Ga2O3 (amorphous), O atom (bonded to 3 Ga; 3.15 Å from the defect) at interstitial H (charge -1; as H on metal; nearest metals Ga at 1.6 Å, Ga at 2.1 Å, Ga at 2.8 Å, Ga at 2.8 Å and Ga at 3.5 Å) | LAK on r²SCAN geometries (remark: such values missed their lab check; a learned potential made the glass; usually not the lowest form at this charge) | oxygen-17 quadrupolar coupling C_Q 5.35 MHz
amorphous In-Ga-Zn-O (In:Ga:Zn = 1:2:1), O atom (bonded to 2 In and 1 Ga; 2.89 Å from the defect) at an O vacancy (charge 0; the missing O was bonded to 1 In, 1 Ga and 1 Zn; nearest metals Ga at 1.6 Å, Zn at 1.8 Å, In at 2.0 Å, Zn at 3.4 Å and Ga at 3.5 Å) | HSE06 on r²SCAN geometries (remark: such values missed their lab check; a learned potential made the glass) | oxygen-17 quadrupolar coupling C_Q 5.33 MHz
amorphous InGaZnO4 with a low mass density of 4.75 g cm⁻³, O atom (bonded to 1 In and 2 Ga; to 1 In, 1 Ga and 1 Zn without the defect; 1.76 Å from the defect) at an O vacancy (charge 0; the missing O was bonded to 2 In, 1 Ga and 1 Zn; nearest metals Ga at 2.0 Å, Zn at 2.5 Å, In at 2.6 Å, In at 2.9 Å and Zn at 3.3 Å) | DFT-r2SCAN (remark: such values missed their lab check; a learned potential made the glass; the sign means little, as η is near 1) | oxygen-17 quadrupolar coupling C_Q 5.50 MHz | electric field gradient asymmetry parameter 0.91
amorphous In-Ga-Zn oxide (In:Ga:Zn = 1:3:2), O atom (bonded to 1 In and 3 Ga at 1.86 to 2.30 Å), defect-free, quenched sample 1 | HSE06 on r²SCAN geometries (remark: such values missed their lab check; a learned potential made the glass; the sign means little, as η is near 1) | oxygen-17 quadrupolar coupling C_Q 2.45 MHz
amorphous In-Ga-Zn-O (In:Ga:Zn = 2:1:1), O atom (bonded to 2 Ga and 1 Zn; 3.00 Å from the defect) at an O vacancy (charge 0; the missing O was bonded to 2 In and 1 Ga; nearest metals Ga at 1.6 Å, In at 1.7 Å, In at 2.2 Å, Zn at 3.8 Å and In at 3.9 Å) | HSE06 on r²SCAN geometries (remark: such values missed their lab check; a learned potential made the glass; the sign means little, as η is near 1) | oxygen-17 quadrupolar coupling C_Q 4.91 MHz
amorphous In-Ga-Zn-O (In:Ga:Zn = 2:3:1), O atom (bonded to 1 In and 2 Ga; 3.84 Å from the defect) at interstitial H (charge +1; as a hydroxyl; nearest metals Ga at 2.4 Å, In at 2.4 Å, Zn at 2.5 Å, Ga at 2.6 Å and Ga at 2.9 Å) | HSE06 on r²SCAN geometries (remark: such values missed their lab check; a learned potential made the glass) | oxygen-17 quadrupolar coupling C_Q 4.37 MHz
amorphous ternary oxide containing indium and gallium in a mole ratio of 3 to 1, O atom (neighbours Ga at 1.80 Å (which has 4 O), Ga at 1.90 Å (5 O), In at 2.04 Å (5 O); 3.96 Å from the defect) at interstitial H (charge -1; as H on metal; nearest metals Ga at 1.7 Å, In at 1.7 Å, Ga at 2.6 Å, In at 2.9 Å and In at 3.4 Å) | LAK on r²SCAN geometries (remark: such values missed their lab check; a learned potential made the glass; usually not the lowest form at this charge; includes a lasting rearrangement of the glass) | oxygen-17 quadrupolar coupling C_Q 4.70 MHz | electric field gradient asymmetry parameter 0.55
amorphous In-Ga-Zn-O (In:Ga:Zn = 3:1:2), O atom (bonded to 2 In, 1 Ga and 1 Zn; 2.87 Å from the defect) at an O vacancy holding one H (charge +1; as H on metal; the missing O was bonded to 3 In; nearest metals In at 2.0 Å, In at 2.0 Å, In at 2.2 Å, Ga at 3.5 Å and Zn at 3.7 Å) | HSE06 on r²SCAN geometries (remark: such values missed their lab check; a learned potential made the glass) | oxygen-17 quadrupolar coupling C_Q 2.96 MHz
amorphous In-Ga-Zn oxide (In:Ga:Zn = 5:1:6), O atom (bonded to 2 In and 2 Zn; 2.91 Å from the defect) at an O vacancy holding two H (charge 0; as two H on metals; the missing O was bonded to 1 In and 3 Zn; nearest metals Zn at 1.9 Å, Zn at 1.9 Å, In at 2.1 Å, Zn at 2.2 Å and In at 3.6 Å) | HSE06 on r²SCAN geometries (remark: such values missed their lab check; a learned potential made the glass) | oxygen-17 quadrupolar coupling C_Q 2.04 MHz
amorphous In-Ga-Zn oxide (In:Ga:Zn = 1:1:2), O atom (bonded to 2 In, 1 Ga and 1 Zn; 3.39 Å from the defect) at an O vacancy holding one H (charge +1; as H on metal; the missing O was bonded to 2 In and 2 Zn; nearest metals Zn at 1.9 Å, In at 2.1 Å, In at 2.5 Å, Zn at 3.0 Å and Ga at 3.4 Å) | LAK on r²SCAN geometries (remark: such values missed their lab check; a learned potential made the glass; the sign means little, as η is near 1) | oxygen-17 quadrupolar coupling C_Q -1.93 MHz
amorphous In-Ga-Zn-O (In:Ga:Zn = 3:2:1), O atom (bonded to 1 In and 2 Ga; 3.13 Å from the defect) at an O vacancy (charge 0; the missing O was bonded to 2 In and 1 Ga; nearest metals In at 1.8 Å, In at 2.3 Å, Ga at 2.6 Å, Ga at 3.0 Å and Ga at 3.3 Å) | HSE06 on r²SCAN geometries (remark: such values missed their lab check; a learned potential made the glass; it may ionize in a larger cell) | oxygen-17 quadrupolar coupling C_Q 6.20 MHz
In2O3 (amorphous), O atom (bonded to 3 In; 2.83 Å from the defect) at interstitial H (charge +1; as a hydroxyl; nearest metals In at 2.6 Å, In at 2.6 Å, In at 2.6 Å, In at 3.1 Å and In at 3.5 Å) | HSE06 on r²SCAN geometries (remark: such values missed their lab check; a learned potential made the glass) | oxygen-17 quadrupolar coupling C_Q 5.52 MHz
amorphous In-Ga oxide (In:Ga = 2:1), O atom (bonded to 3 In and 1 Ga at 1.86 to 2.55 Å), defect-free, quenched sample 1 | LAK on r²SCAN geometries (remark: such values missed their lab check; a learned potential made the glass) | oxygen-17 quadrupolar coupling C_Q -3.10 MHz
amorphous In-Ga-Zn-O (In:Ga:Zn = 5:1:3), O atom (bonded to 2 In and 2 Zn at 1.98 to 2.20 Å), pristine, quenched model 1 | DFT-r2SCAN (remark: such values missed their lab check; a learned potential made the glass) | oxygen-17 quadrupolar coupling C_Q 2.43 MHz | electric field gradient asymmetry parameter 0.64
amorphous Ga-Zn oxide (Ga:Zn = 1:2), O atom (bonded to 1 Ga and 3 Zn; 3.92 Å from the defect) at an O vacancy holding one H (charge +1; as H on metal; the missing O was bonded to 2 Ga and 1 Zn; nearest metals Ga at 1.7 Å, Zn at 2.9 Å, Ga at 3.0 Å, Zn at 3.4 Å and Zn at 3.4 Å) | DFT-r2SCAN (remark: such values missed their lab check; a learned potential made the glass) | oxygen-17 quadrupolar coupling C_Q -2.70 MHz | electric field gradient asymmetry parameter 0.72
amorphous Ga-Zn oxide (Ga:Zn = 2:1), O atom (bonded to 1 Ga and 3 Zn at 1.87 to 2.26 Å), defect-free, quenched sample 1 | HSE06 on r²SCAN geometries (remark: such values missed their lab check; a learned potential made the glass) | oxygen-17 quadrupolar coupling C_Q -2.80 MHz
amorphous In-Ga-Zn-O (In:Ga:Zn = 2:2:1), O atom (bonded to 1 In, 1 Ga and 2 Zn; 3.36 Å from the defect) at interstitial H (charge +1; as a hydroxyl; nearest metals Ga at 2.3 Å, Ga at 2.3 Å, Zn at 2.4 Å, Zn at 2.5 Å and In at 2.6 Å) | HSE06 on r²SCAN geometries (remark: such values missed their lab check; a learned potential made the glass; includes a lasting rearrangement of the glass) | oxygen-17 quadrupolar coupling C_Q -3.71 MHz
amorphous In-Ga-Zn-O (In:Ga:Zn = 3:1:1), O atom (bonded to 3 In and 1 Zn; 2.72 Å from the defect) at an O vacancy holding one H (charge +1; as H on metal; the missing O was bonded to 3 In and 1 Ga; nearest metals Ga at 1.7 Å, In at 2.3 Å, In at 2.6 Å, In at 2.7 Å and In at 3.3 Å) | LAK on r²SCAN geometries (remark: such values missed their lab check; a learned potential made the glass) | oxygen-17 quadrupolar coupling C_Q -3.54 MHz
amorphous In-Ga-Zn-O (In:Ga:Zn = 4:2:3), O atom (bonded to 1 In and 2 Ga; 2.92 Å from the defect) at interstitial H (charge +1; as a hydroxyl; nearest metals Zn at 2.5 Å, In at 2.6 Å, Ga at 2.6 Å, In at 3.3 Å and Ga at 3.4 Å) | HSE06 on r²SCAN geometries (remark: such values missed their lab check; a learned potential made the glass; includes a lasting rearrangement of the glass) | oxygen-17 quadrupolar coupling C_Q 5.23 MHz
amorphous In-Ga-Zn-O (In:Ga:Zn = 1:3:6), O atom (bonded to 2 Ga and 1 Zn; 2.66 Å from the defect) at an O vacancy (charge 0; the missing O was bonded to 2 Ga and 1 Zn; nearest metals Ga at 1.3 Å, Ga at 1.3 Å, Zn at 3.0 Å, Zn at 3.0 Å and Zn at 3.5 Å) | HSE06 on r²SCAN geometries (remark: such values missed their lab check; a learned potential made the glass; includes a lasting rearrangement of the glass) | oxygen-17 quadrupolar coupling C_Q 5.61 MHz
amorphous ternary oxide containing indium and gallium in a mole ratio of 1 to 1, O atom (bonded to 3 Ga; 2.88 Å from the defect) at interstitial H (charge -1; as H on metal; nearest metals In at 1.8 Å, Ga at 2.1 Å, In at 2.3 Å, Ga at 3.3 Å and In at 3.4 Å) | LAK on r²SCAN geometries (remark: such values missed their lab check; a learned potential made the glass; usually not the lowest form at this charge) | oxygen-17 quadrupolar coupling C_Q 4.97 MHz
amorphous ternary oxide containing gallium and zinc in a mole ratio of 1 to 5, O atom (bonded to 3 Zn at 1.93 to 1.96 Å), pristine, quenched model 1 | HSE06 on r²SCAN geometries (remark: such values missed their lab check; a learned potential made the glass) | oxygen-17 quadrupolar coupling C_Q 4.46 MHz
amorphous In-Ga-Zn-O (In:Ga:Zn = 1:4:1), O atom (bonded to 3 Ga and 1 Zn; 2.79 Å from the defect) at interstitial H (charge +1; as a hydroxyl; nearest metals Ga at 2.3 Å, Zn at 2.5 Å, Ga at 2.5 Å, Ga at 2.5 Å and Zn at 2.8 Å) | DFT-r2SCAN (remark: such values missed their lab check; a learned potential made the glass) | oxygen-17 quadrupolar coupling C_Q 2.65 MHz | electric field gradient asymmetry parameter 0.54
amorphous In-Ga-Zn oxide (In:Ga:Zn = 10:1:1), O atom (bonded to 3 In and 1 Ga; 3.35 Å from the defect) at an O vacancy holding two H (charge +2; as one H on metal and a hydroxyl; the missing O was bonded to 3 In and 1 Zn; nearest metals In at 1.9 Å, In at 2.3 Å, Zn at 2.6 Å, In at 2.8 Å and In at 3.4 Å) | DFT-r2SCAN (remark: such values missed their lab check; a learned potential made the glass) | oxygen-17 quadrupolar coupling C_Q 2.15 MHz | electric field gradient asymmetry parameter 0.55